Calculated properties

With DFT (PBEsol), we obtain for Ta2O5 (space group Cm, #8) an electron effective mass m* of 2.38 mₑ.
Calculations on BaPbZr2O6 (space group Pmm2) (+1% biaxial strain in the (001) plane) with DFT (PBE) (remark: doubtful) yield an electron effective mass m* of 0.72 mₑ.
Calculations on SnSiO4 (space group F-43m, #216) with DFT (PBE) yield an electron effective mass m* of 0.47 mₑ.
Calculations on Sn5SSe9 (space group P3m1, #156) with DFT-LDA (remark: doubtful: the gap is so narrow that the bands may be inverted) yield an electron effective mass m* of 0.25 mₑ.
Calculations on Si3CO8 (space group C2) with DFT (PBE) yield an electron effective mass m* of 0.53 mₑ.
With DFT (PBEsol), we obtain for ScLiO2 (space group R-3m, #166) (remark: doubtful) an electron effective mass m* of 0.96 mₑ.
With GLLB-SC, we obtain for GaB3N2P2 (space group Pmm2, #25) (at 4 GPa) an electron effective mass m* of 0.45 mₑ.
Calculations on nitratine (NaNO3) (space group R-3c, #167) (+0.75% shear strain between [0001] and [11-20]) with DFT (PBEsol) (remark: doubtful) yield an electron effective mass m* of 2.35 mₑ.